Computed values

lutetium sesquioxide (Lu$_{2}$O$_{3}$) (space group No. 62) | r²SCAN+D3(BJ)-ATM | calculated min. direct gap 3.317 eV [measured: Lu2O3 (Ia-3): band gap = 5.5 eV]
AcZn$_{2}$VN$_{4}$ (space group No. 121), uniaxial [001] strain of +2%, laterally clamped | HSE06 | calculated min. direct gap 2.763 eV